HSE06 hybrid DFT gives alpha-tantalum hemicarbide (P3̄m1) a bulk modulus B_0 of 281 GPa.
MACE-MPA-0 (machine-learned potential) gives MnVRh₂ (P4/mmm) (1/1 superlattice) (remark: not the ground state) a bulk modulus B_0 of 160 GPa.
vdW-DF predicts that 1T-niobium diselenide has a computed bandgap energy of 0.00 eV. Experimentally, NbSe2 (2H, P63/mmc) has a band gap of 0 eV (a metal, no gap).
PET-MAD-S 1.6 (machine-learned potential) gives LaYAs₂Te₂ (P2₁/m) (2/2 superlattice) a heat of formation of -1.42 eV atom⁻¹.
r2SCAN meta-GGA predicts that CrMnAsP (P2₁) (2/2 superlattice) (remark: doubtful: it includes the strain energy of another functional's geometry) has a heat of formation of -0.35 eV atom⁻¹.
r2SCAN meta-GGA gives GdZn₂Si₂ (I4/mmm) an electronic density of states near the Fermi level (within about 0.4 eV) of 0.344 states/eV per atom, a near-E_F spin polarization of -9.05 % and a largest local magnetic moment (spin contribution) of 6.794 μ_B.
r2SCAN meta-GGA predicts that CsScO₂ (R3̄m) has a single-crystal elastic constant C33 of 205.3 GPa, a single-crystal elastic constant C44 of 33.28 GPa, a highest zone-center phonon frequency of the computed cell of 503.9 cm-1, a Poisson's ratio ν_H in the Hill approximation of 0.263, a v_L (polycrystal) of 5.758 km s⁻¹ and a transverse elastic wave velocity in the polycrystal of 3.267 km s⁻¹.
PET-OMat-S (machine-learned potential) predicts that Sc3PS2 (Immm) has an elastic Debye temperature θ_D of 509.7 K.